Simulation summary

1. AsGeV [I4mm], at the lattice parameters of NbGeAs: PET-OMat-S (machine-learned potential) (remark: without LO-TO splitting) highest-frequency Γ mode without LO–TO splitting 217 cm⁻¹
2. InNi2Pd [P4/mmm], at the lattice parameters of Ni2AuIn: DFT-HSE06 (remark: doubtful; without LO-TO splitting) highest-frequency Γ mode without LO–TO splitting 228 cm⁻¹
3. ordered Cd0.25Zn0.75Se0.5Te0.5 [R3m], +2.25% strain along the [11-20] axis, no transverse cell relaxation: DFT-r2SCAN (remark: without LO-TO splitting) highest-frequency Γ mode without LO–TO splitting 219 cm⁻¹
4. ordered Sn0.6Si0.4 [I4_1/amd]: GFN1-xTB (tight binding) (remark: without LO-TO splitting) highest-frequency Γ mode without LO–TO splitting 423 cm⁻¹